Calculated properties

When C16H15N3O4 (P-1, triclinic) is calculated with r2SCAN+rVV10 shifted to the HSE06 gap, the refractive index at 589 nm (at 35° from c) is 1.54, the refractive index at 589 nm (at 29° from b) is 1.95 and the refractive index at 589 nm (at 39° from a) is 2.16.
When FeF6 (C2/c, monoclinic) is calculated with r2SCAN+U+rVV10, the density is 2.97 g/cm³.
When TlBaCrCl6 (P-31c, trigonal) is calculated with r2SCAN+U+rVV10, the formation energy is -1.8 eV/atom.
When PaAt4 (C2/m, monoclinic) is calculated with r2SCAN+rVV10, the hole mass (along a) is 27 m_e and the hole mass (along b) is 41 m_e.
We ran r2SCAN+rVV10 on RhGeTe4 (C2/m, monoclinic) and found that its nearest neighbours (Rh–Te) is 2.65 Å and its nearest neighbours (Ge–Te) is 2.77 Å.
When Mn2FeRh9 (P4/mmm) is calculated with r2SCAN, the mean Bader basin volume (Mn) is 9.8 Å³, the mean Bader basin volume (Fe) is 9.8 Å³ and the mean Bader basin volume (Rh) is 14.9 Å³.
When La2Rh3CuGe4 (P-4m2) is calculated with r2SCAN, the absorption of a small sphere in water (400 to 700 nm) is 24 μm²/μm³ and the absorption of a small sphere in water (700 to 1350 nm) is 6.1 μm²/μm³.
We ran r2SCAN on AgIn3Ga (Cmce) and found that its electrons per atom (filled shells, Ag 4d) is 9.8, its band centre from the Fermi level (filled shells, Ag 4d) is -5.42 eV, its electrons per atom (filled shells, In 5s) is 1.3, its band centre from the Fermi level (filled shells, In 5s) is -4.82 eV, its electrons per atom (filled shells, In 5p) is 1.8 and its band centre from the Fermi level (filled shells, In 5p) is -3.59 eV.
We ran r2SCAN on Sc4C2ON (I-4m2, tetragonal) and found that its electrons per atom (filled shells, N 2p) is 4.2 and its band centre from the Fermi level (filled shells, N 2p) is -2.53 eV.
We ran r2SCAN on TiFe2Zn (P4/mmm, tetragonal) and found that its electrons per atom (filled shells, Ti 3d) is 3.1, its band centre from the Fermi level (filled shells, Ti 3d) is -2.20 eV, its electrons per atom (filled shells, Fe 3d) is 6.9, its band centre from the Fermi level (filled shells, Fe 3d) is -2.48 eV, its electrons per atom (filled shells, Zn 3d) is 9.9 and its band centre from the Fermi level (filled shells, Zn 3d) is -7.58 eV.
We ran r2SCAN on Ba2AgIn2 (C2/m, monoclinic) and found that its states at the Fermi level per eV per atom of its element (Ba 5d) is 0.67, its states at the Fermi level per eV per atom of its element (Ag 4d) is 0.066, its states at the Fermi level per eV per atom of its element (In 5s) is 0.040 and its states at the Fermi level per eV per atom of its element (In 5p) is 1.06.
We ran r2SCAN on Sc2FeZn6 (C2/m, monoclinic) and found that its states at the Fermi level per eV per atom of its element (Sc 3d) is 0.94, its states at the Fermi level per eV per atom of its element (Fe 3d) is 0.81 and its states at the Fermi level per eV per atom of its element (Zn 3d) is 0.010.
We ran r2SCAN on Ag13Al5 (Pm, monoclinic) and found that its mean Bader basin volume (Ag) is 18.6 Å³ and its mean Bader basin volume (Al) is 11.4 Å³.
We ran r2SCAN on CoPd (Cmmm, orthorhombic) and found that its permittivity at 633 nm (ε1) is -6.5 and its permittivity at 633 nm (ε2) is 24.
When Rh2ZnIn (P4/mmm) is calculated with r2SCAN, the resistivity times mean free path along worst axis is 12.9 ×10⁻¹⁶ Ω m².
We ran r2SCAN on Mg2Ag2Au5 (P-1) and found that its volume is 17 Å³/atom.